| Compound | Space group | System | Method | Remark | Result |
|---|---|---|---|---|---|
| magnesium oxide | #225 | Vac_Mg–Vac_O center, lowest-energy structure taken separately for each charge | r²SCAN | not checked against measurements | relaxation volume ΔV_rel of the 0 charge state 3.8 Å³; lower bound over defect orientations of the formation energy change per unit tensile biaxial strain in the (001) plane, defect charge 0 -113 meV/%; (dE_f/dε_∥)_max over orientations, (001) biaxial strain, tension positive, q = 0 -26 meV/%; rate of change of the formation energy with uniaxial-stress tensile strain along [110], q = 0, lowest value over orientations -54 meV/%; highest slope of formation energy vs. tensile strain among defect orientations, uniaxial stress along [110], charge 0 -12 meV/% |
| the gas-phase reaction InMe2(OiPr) + HF → InMe2F + iPrOH | - | - | ωB97M-V//PBE0-D3(BJ) | not checked against measurements | ΔH_298K for the reaction -45.1 kJ mol⁻¹; Δ_rG (298 K, 1 bar) -55 kJ mol⁻¹; Δ_rG (500 K, 1 bar) -63 kJ mol⁻¹; Δ_rG (700 K, 1 bar) -71 kJ mol⁻¹ |